Computed values

Q: What does r2SCAN+rVV10 give for the etch step (*O)3Si(OH) + H2O(g) → (*O)2Si(OH)2 + *OH (H2O breaking the Si-O back bond) on α-cristobalite SiO$_{2}$(101) surface with 4.9 NH$_{2}$ groups per nm² (1.63 nm² slab model) (remark: the surface is metastable, as it has a lower form)?
A: The length of the new Si-O bond in the product is 1.64 Å and the length of the new O-H bond in the product is 0.97 Å.